PBEsol on rescaled r²SCAN geometries gives the Al_Ru + O_i defect complex in hexagonal ruthenium metal (P63/mmc) (96-atom host supercell, defects separated by 1.75 Å, no host atom adjacent to both, 3 ruthenium atoms next to the oxygen) (remark: not checked against measurements) a binding energy (positive for attraction) of 0.845 eV.
PBEsol on rescaled r²SCAN geometries gives the Co_Cu + H_i defect complex in cubic copper (Fm-3m) (108-atom host supercell) (remark: not checked against measurements) a binding energy of the lowest-energy configuration found (positive = attractive) of 0.209 eV.